Simulation summary

Q: What does r2SCAN+rVV10 give for a single Mo adatom on one layer of pseudomorphic W on Mo(110) (remark: the added element's arrangement is assumed)?
A: The shortest adatom–W bond length at the global-minimum site is 2.45 Å, the height h at the preferred adsorption site, above the top atom of the clean surface is 1.84 Å, the Bader charge q in the most favorable site is -0.08 e and the abs(m$_{s}$) of the adatom from Hirshfeld partitioning, lowest-energy adsorption site is 0.00 μ_B.